DFT results

With optB86b-vdW, we obtain for polar monolayer CuBiP2S6 carrying a H-MoTe2 monolayer on top (√3×√3 on 1×1 cells, rotated by 30°, the polar layer strained to fit, the polar layer's dipole away from H-MoTe2, which lies on its side without the Cu) (remark: not checked against measurements) a theoretical band gap of 0.90 eV.
Calculations on an H atom (of a hydroxyl; nearest O at 0.989 and 1.75 Å; its O has Zn at 2.02 Å (which has 4 O), In at 2.22 Å (6 O), In at 2.28 Å (6 O)) at interstitial H (charge -1; as a hydroxyl; nearest metals Zn at 2.3 Å, Ga at 2.6 Å, In at 2.7 Å, In at 2.7 Å and In at 2.8 Å) in a-InGaZnO (In:Ga:Zn = 1:2:1) with LAK on r2SCAN geometries (remark: such values missed their lab check, which had only other elements; a learned potential made the glass; metals trap two of the electrons, and in HSE06 such forms are almost never as stable as charge +1; includes a lasting rearrangement of the glass) yield a quadrupole coupling C_Q of ²H of 0.217 MHz and a field-gradient asymmetry η of 0.06.
Calculations on one impact of a neutral 35 eV Ar atom on bare Si(100), with buckled dimers (p(2×2)) (incident along the normal, aimed at a point 0.1 Å from the middle of the widest gap between the top atoms, on a line that passes 2.00 Å from Si 1.4 Å below the top and 0.10 Å from Si 2.7 Å below the top, slab at 0 K, depths below the host's highest atom, negative above it) with r2SCAN molecular dynamics (remark: one trajectory, not a mean) yield a kinetic energy of the projectile (at 31.1 fs) of 9.84 eV, a kinetic energy of the projectile (at 38.8 fs) of 1.28 eV, a kinetic energy of the projectile (at 201.2 fs) of 0.11 eV, a kinetic energy of the projectile (at 369.2 fs) of 0.20 eV, a kinetic energy of the projectile (at 528.2 fs) of 0.68 eV and a kinetic energy of the projectile (at 651.2 fs) of 0.96 eV.
Calculations on a 3-atom Fe cluster on hydroxylated monoclinic HfO2(-111), with 2.3 terminal OH and 2.3 bridging OH per nm² (prior to any reaction with the substrate) with rev-vdW-DF2 (remark: the same calculation in r2SCAN+rVV10 missed its lab check; may include a change of the surface itself; rests on an intact structure that is metastable against reacting with the surface) yield an energy of the heaped or upright form less the flat-lying form of 0.69 eV.
Calculations on interstitial hydrogen near the interface between Al2O3 and Ge(001) (3.9 Å into Ge from interface 1, upper Ge(001)/Al2O3 interface, 2 Ge bonds at q = +1, 1 Ge bonds at q = -1) with hybrid DFT (HSE06) (remark: one site in one model) yield a net spin moment (charge state -1) of 0.00 μB, a length of the H atom's shortest bond, to Ge (charge state -1) of 1.664 Å and an intrinsic atomic orbital (IAO) charge of the H atom (charge state -1) of -0.17 e.
Calculations on the reaction H2O2* → OOH* + H* on Ir(111) precovered with 2.5 Me-amd per nm² (1.61 nm² cell, Me-amd: N,N'-dimethylacetamidinate) with optB88-vdW//rev-vdW-DF2 (remark: the same calculation in rev-vdW-DF2 missed its lab check on clean surfaces' barriers; any barrier to entering the layer is left out) yield an energy of the transition state relative to the gas-phase reactant of -0.47 eV.
With DFT (r2SCAN), we obtain for an O atom (bonded to 2 In and 2 Zn; 3.11 Å from the defect) at an O vacancy holding one H (charge +1; as H on metal; the missing O was bonded to 1 In and 2 Zn; nearest metals Zn at 1.9 Å, Zn at 2.0 Å, In at 2.3 Å, Zn at 2.8 Å and Zn at 3.1 Å) in a-InGaZnO (In:Ga:Zn = 5:1:6) (remark: not checked against measurements; a learned potential made the glass; includes a lasting rearrangement of the glass; without the cell's charged background, about 0.2 eV higher per unit of positive charge; with the core hole its sign may differ) an initial-state O 1s binding-energy shift (relative to its element's mean in the defect-free film) of 0.23 eV and an initial-state O 1s binding-energy shift (relative to the same atom without the defect) of -0.10 eV.
With transition-state theory on rev-vdW-DF2//r2SCAN+rVV10, we obtain for the reaction H* + H* → H2(g) (recombinative desorption) at two top atoms that face each other across a trough (Al-H and N-H) on otherwise clean (10-10)-oriented AlN surface (1.23 nm² surface cell) (remark: r2SCAN+rVV10 missed its lab check on barriers; the products lie above the transition state) a log10 of the rate constant of crossing the barrier in s⁻¹ (1100 °C) of 9.3, a log10 of the rate constant of crossing the barrier in s⁻¹ (1350 °C) of 9.9 and a log10 of the rate constant of crossing the barrier in s⁻¹ (1600 °C) of 10.3.
With PBEsol ΔSCF on r2SCAN+rVV10 geometries, we obtain for a Ti atom (in C6H18N3Ti; bonded to 3 N, and to O of the surface) of the adsorbed product of the step O-H* + Ti(NMe2)4 → O-Ti(NMe2)3* + HNMe2 on Si0.5Ge0.5(100) passivated with OH on the Si end and H on the Ge end of every dimer, switching sides from one dimer to the next in the row (adsorbate coverage of 0.82 per nm²) (remark: not checked against measurements; one random arrangement of the alloy; the product may have lower forms; less sure, as electrons probably drifted into a level that the hole pulls down; less sure for a transition metal in a compound) a core-level Ti 2p3/2 binding-energy shift (relative to Ti bonded to 4 N in gaseous Ti(NMe2)4) of -0.48 eV.
Calculations on a complex of a silicon substitutional on yttrium and a zirconium substitutional on yttrium (SiY–ZrY) in cubic O3Y2 (No. 206) (charge +1, spin 1/2, on the Y site with 6 O at a mean 2.28 Å and the Y site with 6 O at a mean 2.28 Å, about C1 symmetry, nucleus: Zr with 6 O at 2.05 to 2.76 Å, part of the defect and with the most spin) with PBEsol on HSE06 geometries (remark: hardly checked against measurements for such a metal; this charge is never the stable one; the orbital term is left out, and may be large; the isotropic part lacks core polarization) yield an axial ⁹¹Zr hyperfine coupling b (A∥ = a + 2b) of -12.5 MHz.
Calculations on an H atom (of a hydroxyl; nearest O at 0.971 and 2.51 Å; its O has Ga at 1.93 Å (which has 4 O), Ga at 2.17 Å (5 O)) at interstitial H (charge +1; as a hydroxyl; nearest metals Ga at 2.4 Å, Ga at 2.7 Å, Ga at 2.7 Å, Ga at 3.4 Å and In at 3.5 Å) in a-InGaZnO (In:Ga:Zn = 2:3:1) with HSE06 on r2SCAN geometries (remark: such values missed their lab check, which had only other elements; a learned potential made the glass) yield a quadrupole coupling C_Q of ²H of 0.286 MHz and a field-gradient asymmetry η of 0.04.
With PBEsol on r2SCAN geometries, we obtain for vacancy-mediated lanthanum diffusion in cubic NZr (No. 225) (Zr-site substitutional–vacancy pair, vacancy also on the Zr site) (remark: the same calculation in r2SCAN missed its lab check) an activation energy of diffusion at a fixed vacancy concentration of 4.30 eV.
With r2SCAN+rVV10, we obtain for the etch step (*Ge)2(*GeBr)GeBr + F(g) → (*Ge)2GeBrF + *GeBr• (F• breaking the Ge-Ge dimer bond) on Ge(100)(2×1)-Br, one Br atop each dimer atom (1.28 nm² surface cell) a length of the new Ge-F bond in the product of 1.76 Å.
With harmonic transition-state theory on optB88-vdW//rev-vdW-DF2, we obtain for SiH2I2(a) → SiHI2(a) + H(a) on Si-terminated NiSi2(111) predosed to a coverage of 15.6 Ni atoms/nm² (surface cell area 1.15 nm²) (remark: the same calculation in rev-vdW-DF2 missed its lab check on clean surfaces' barriers) a log10 of the backward rate constant in s⁻¹ (300 °C, per site at unit coverages) of 13.1 and a log10 of the reaction probability per collision from the gas (300 °C) of 0.0.
Calculations on an O atom (bonded to 1 Ga and 3 Zn at 1.87 to 2.14 Å) in amorphous Ga-Zn oxide (Ga:Zn = 1:2) (defect-free, quenched sample 5) with r2SCAN with semicore states (remark: such values missed their lab check; a learned potential made the glass) yield a quadrupole coupling C_Q of ¹⁷O of 2.34 MHz.
With ωB97M-V//ωB97X-D3(BJ), we obtain for the reaction Mo(C3H5)(C5H5)(CO)2 + AlH(CH3)2 → MoH(C5H5)(CO)2 + Al(CH2CHCH2)(CH3)2 in the gas phase (remark: not checked against measurements) a reaction enthalpy at 298 K of 127.1 kJ/mol, a Gibbs energy of reaction at 100 °C and 1 bar of 116.7 kJ/mol, a Gibbs energy of reaction at 200 °C and 1 bar of 113.5 kJ/mol, a Gibbs energy of reaction at 300 °C and 1 bar of 110.2 kJ/mol and a Gibbs energy of reaction at 400 °C and 1 bar of 106.8 kJ/mol.
With DFT (r2SCAN), we obtain for a Zn atom (bonded to 4 O; 3.78 Å from the defect) at interstitial H (charge +1; as a hydroxyl; nearest metals Zn at 2.4 Å, Zn at 2.5 Å, Zn at 2.5 Å, In at 2.8 Å and Zn at 2.9 Å) in amorphous In-Zn oxide (In:Zn = 2:1) (remark: not checked against measurements; a learned potential made the glass; without the cell's charged background, about 0.2 eV higher per unit of positive charge; with the core hole its sign may differ) an initial-state Zn 1s binding-energy shift (relative to its element's mean in the defect-free film) of 0.22 eV and an initial-state Zn 1s binding-energy shift (relative to the same atom without the defect) of 0.06 eV.
With HSE06 at r2SCAN's lattice, we obtain for C on As's site next to Te on As's site in CuAu-I ordered InGaAs2 (P-4m2) (In and Ga in alternate (001) planes (the real alloy is mostly random), charge 0, Cs symmetry, local vibrational mode: the highest of 3, mainly a stretch of Ga-C) a harmonic wavenumber (64-site cell, one k-point) of 589 cm-1.
Calculations on zb-GaN:Be,Ti with Be on 4.17% and Ti on 4.17% of cation sites (σ = 0, single SQS configuration, Ga44Be2Ti2N48) with HSE06 on r2SCAN+rVV10 geometries (remark: not checked against measurements) yield a highest filled level relative to the wurtzite phase's (aligned at the anions) of 0.01 eV and a lowest empty level relative to the wurtzite phase's (aligned at the anions) of -0.21 eV.
Calculations on SiHCl2 on Co/Si-terminated CoSi(100) in the presence of preadsorbed chlorine (8.5 × 10¹⁴ atoms/cm²) (surface cell area 1.17 nm²) with r2SCAN+rVV10//rev-vdW-DF2 (remark: the same calculation in rev-vdW-DF2 missed its lab check on clean surfaces; the surface itself rearranges; the energy of spin polarization is rev-vdW-DF2's; the slab's lower magnetic state isn't used) yield a formation energy (against HCl(g), SiH4(g) and H2(g)) of -0.97 eV and a change in adsorption energy from the clean surface (positive if weaker) of 2.44 eV.
Calculations on a complex of a gallium substitutional on hafnium and the hydrogen interstitial (Ga_Hf–H_i) in ordered Hf0.5Zr0.5O2 (No. 7) (polar orthorhombic phase, Hf and Zr in alternate (001) planes, charge +1, spin 1/2, about C1 symmetry, nucleus: Zr with 7 O at 2.04 to 2.28 Å, 2.14 Å from the atom with the most spin) with PBEsol on HSE06 geometries (remark: a lower, rearranged state exists) yield a net spin on the atom (in its Voronoi cell) of -0.006 electrons.
With PBEsol on r2SCAN geometries, we obtain for interstitial Ni in amorphous TiSi2O6 (εF = Eg/2, referenced to the VBM) (remark: not checked against measurements; a learned potential made the glass) a most stable charge state of 1 e.
With r2SCAN+rVV10, we obtain for the band of the Hf-O stretch of OH bonded to Hf and O (mixed with the skeletal bend at O bonded to Hf and O; one mode per cell) at the reacting site after the step O-HfCl3* + H2O2 → O-HfCl2(OOH)* + HCl (earlier: HfCl4 binds at O-H and loses Cl as HCl) on α-cristobalite SiO2(101) surface with 4.9 single silanol groups per nm² (cell area 1.6 nm²) (remark: such values missed their lab check in r2SCAN+rVV10; the product may have lower forms; less sure, as it couples to atoms that were held) a harmonic wavenumber of 312 cm-1 and a harmonic wavenumber with D in place of H of 304 cm-1.
Calculations on gaseous Co(SiClF2)(tmeda)Cl (tmeda: tetramethylethylenediamine) with PBE0-D3(BJ)//ωB97X-D3(BJ) yield an energy of the doublet relative to the quartet of 51.5 kJ/mol.